Within DFT-r2SCAN, Ge_In with added H near the a-Al2O3/a-In3GaZn2O8 interface (2.3 Å into the amorphous In3GaZn2O8 from interface 1) (remark: one site in one model; not checked against measurements) is found to have a reaction energy for defect passivation using H2 molecules as source or sink of atoms, Fermi level at the middle of the amorphous In3GaZn2O8 band gap (exothermic negative) of -1.88 eV. Ga_In with added H near the a-HfO2/a-In2O3 interface (3.1 Å into the amorphous In2O3 from interface 1) was studied in DFT-r2SCAN (remark: one site in one model; not checked against measurements), where its reaction energy for defect passivation using H2 molecules as source or sink of atoms, Fermi level at the middle of the amorphous In2O3 band gap (exothermic negative) equals -2.02 eV. an In vacancy with added H near the interface of amorphous HfO2 on amorphous In3GaZn2O8 (3.2 Å into the amorphous In3GaZn2O8 from interface 1) was studied in DFT-HSE06 (remark: one site in one model; not checked against measurements), where its reaction energy for defect passivation using H2 molecules as source or sink of atoms, Fermi level at the middle of the amorphous In3GaZn2O8 band gap (exothermic negative) equals -2.37 eV. Within HISS, an O dangling bond (backed by one Si) with added H near the interface of SiO2 on Si(110) (5.8 Å into the amorphous SiO2 from interface 1) (remark: one site in one model; a lower structure may be missing; the same calculation in HSE06 missed its lab check) is found to have a passivation energy relative to H2 molecules (negative if exothermic) with the Fermi level at Si midgap of -2.40 eV. Within DFT-HSE06, In-site Ga complexed with added H near the boundary between amorphous Al2O3 and the (001) face of bixbyite In2O3 (3.7 Å into the bixbyite In2O3 from interface 1) (remark: one site in one model; not checked against measurements) is found to have a defect passivation energy for atom exchange with H2 molecules at a mid-gap Fermi level in bixbyite-type In2O3 (negative when exothermic) of -1.56 eV. Al on Ga's site with added H near the interface of amorphous HfO2 on amorphous InGaZnO4 (1.0 Å into the amorphous InGaZnO4 from interface 1) was studied in DFT-HSE06 (remark: one site in one model; not checked against measurements), where its reaction energy for defect passivation using H2 molecules as source or sink of atoms, Fermi level at the middle of the amorphous InGaZnO4 band gap (exothermic negative) equals -2.62 eV. Within DFT-r2SCAN, an N dangling bond (backed by two Si) with added H near the interface of Si3N4 on Si(001) (4.2 Å into the amorphous Si3N4 from interface 2) (remark: one site in one model; a lower structure may be missing; not checked against measurements) is found to have a passivation energy relative to H2 molecules (negative if exothermic) with the Fermi level at Si midgap of -1.46 eV. Hf on Zn's site with added H near the interface of amorphous HfO2 on amorphous InGaZn4O7 (2.1 Å into the amorphous InGaZn4O7 from interface 1) was studied in HISS (remark: one site in one model; not checked against measurements), where its reaction energy for defect passivation using H2 molecules as source or sink of atoms, Fermi level at the middle of the amorphous InGaZn4O7 band gap (exothermic negative) equals -2.10 eV. Within DFT-r2SCAN, missing O atom with H added, near the boundary of amorphous SiO2 on amorphous InGaZnO4 (2.2 Å into the amorphous InGaZnO4 from interface 1) (remark: one site in one model; a lower structure may be missing; the passivant doesn't stay bonded at the defect; includes a wider rearrangement of the stack; its depth differs with its charge; not checked against measurements) is found to have a reaction energy for defect passivation using H2 molecules as source or sink of atoms, Fermi level at the middle of the amorphous InGaZnO4 band gap (exothermic negative) of -1.77 eV. Within DFT-r2SCAN, a Si dangling bond (backed by two O and one Si) with added H near the interface of SiO2 on Si0.75Ge0.25(110) strained to Si (1.4 Å into the amorphous SiO2 from interface 1) (remark: one site in one model; a lower structure may be missing; the same calculation in HSE06 missed its lab check) is found to have a final-minus-initial energy of the passivation reaction, exchanging atoms with molecular H2, at E_F = E_v + E_g/2 of Si0.75Ge0.25 of -1.48 eV. a Ga vacancy with 2 added H near the amorphous HfO2/amorphous InGa3Zn2O8 interface (3.0 Å into the amorphous InGa3Zn2O8 from interface 1) was studied in HISS (remark: one site in one model; includes a wider rearrangement of the stack; the passivant doesn't stay bonded at the defect; an unsure charge correction; not checked against measurements), where its reaction energy for defect passivation using H2 molecules as source or sink of atoms, Fermi level at the middle of the amorphous InGa3Zn2O8 band gap (exothermic negative) equals -4.72 eV. Within HISS, Si-site C complexed with H in the vicinity of the interface between SiO2 and basal-plane 4H-SiC (5.8 Å into the 4H-SiC from interface 1, the Si face, (0001), of 4H-SiC against SiO2) (remark: one site in one model; the passivant doesn't stay bonded at the defect; not checked against measurements) is found to have a passivation energy (negative if exothermic) relative to molecular H2, for E_F at the 4H-SiC mid-gap of 0.21 eV. Within DFT-HSE06, Hf_Zn with added H near the a-Al2O3/a-InGaZn4O7 interface (2.3 Å into the amorphous InGaZn4O7 from interface 1) (remark: one site in one model; not checked against measurements) is found to have a reaction energy for defect passivation using H2 molecules as source or sink of atoms, Fermi level at the middle of the amorphous InGaZn4O7 band gap (exothermic negative) of -1.16 eV. Within DFT-HSE06, an N dangling bond (backed by two Si) with added H near the interface of SiO2 on Si3N4 (0.4 Å into the amorphous Si3N4 from interface 1) (remark: one site in one model; a lower structure may be missing; not checked against measurements) is found to have a reaction energy for defect passivation using H2 molecules as source or sink of atoms, Fermi level at the middle of the amorphous Si3N4 band gap (exothermic negative) of -1.30 eV. an O vacancy with added 2 H near the interface of amorphous Al2O3 on amorphous SiO2 (0.6 Å into the amorphous Al2O3 from interface 1) was studied in DFT-r2SCAN (remark: one site in one model; not checked against measurements), where its reaction energy for defect passivation using H2 molecules as source or sink of atoms, Fermi level at the middle of the amorphous Al2O3 band gap (exothermic negative) equals -0.46 eV. Within DFT-r2SCAN, missing O atom with H added, near the boundary of amorphous Al2O3 on amorphous InGaZnO4 (2.0 Å into the amorphous Al2O3 from interface 1) (remark: one site in one model; a lower structure may be missing; the passivant doesn't stay bonded at the defect; includes a wider rearrangement of the stack; its depth differs with its charge; not checked against measurements) is found to have a reaction energy for defect passivation using H2 molecules as source or sink of atoms, Fermi level at the middle of the amorphous InGaZnO4 band gap (exothermic negative) of -2.75 eV. Within DFT-HSE06, Si_db + H (site back-bonded to three Si) near the interface of a HfO2 film on a Si(001) substrate (0.6 Å into the Si from interface 1, the upper (001) face of Si against HfO2) (remark: one site in one model; a lower structure may be missing; this method missed its lab check) is found to have a passivation energy relative to H2 molecules (negative if exothermic) with the Fermi level at Si midgap of -1.02 eV. a Si dangling bond (backed by two Ge and one Si) with added H near the interface of HfO2/SiO2 on Si0.75Ge0.25(001) strained to Si (0.6 Å into the Si0.75Ge0.25 from interface 4, the lower (001) face of Si0.75Ge0.25 against SiO2) was studied in DFT-r2SCAN (remark: one site in one model; a lower structure may be missing; the same calculation in HSE06 missed its lab check), where its final-minus-initial energy of the passivation reaction, exchanging atoms with molecular H2, at E_F = E_v + E_g/2 of Si0.75Ge0.25 equals -1.00 eV. oxygen vacancy with 2 incorporated hydrogen atoms near the interface of amorphous Al2O3 on amorphous InGa3Zn2O8 (0.8 Å into the amorphous InGa3Zn2O8 from interface 2) was studied in DFT-r2SCAN (remark: one site in one model; a lower structure may be missing; the passivant doesn't stay bonded at the defect; not checked against measurements), where its reaction energy for defect passivation using H2 molecules as source or sink of atoms, Fermi level at the middle of the amorphous InGa3Zn2O8 band gap (exothermic negative) equals -2.80 eV. a Si dangling bond (backed by two N and one O) with added H near the interface of Si2N2O on Si(001) (3.5 Å into the amorphous Si2N2O from interface 1) was studied in DFT-HSE06 (remark: one site in one model; a lower structure may be missing; not checked against measurements), where its passivation energy relative to H2 molecules (negative if exothermic) with the Fermi level at Si midgap equals -1.81 eV. an N dangling bond (backed by three Al) with added H near the interface of Al2O3 on Al0.25Ga0.75N(0001) (1.3 Å into the Al0.25Ga0.75N from interface 2, the N face, (000-1), of Al0.25Ga0.75N against Al2O3) was studied in DFT-r2SCAN (remark: one site in one model; a lower structure may be missing; not checked against measurements), where its final-minus-initial energy of the passivation reaction, exchanging atoms with molecular H2, at E_F = E_v + E_g/2 of Al0.25Ga0.75N equals -1.98 eV.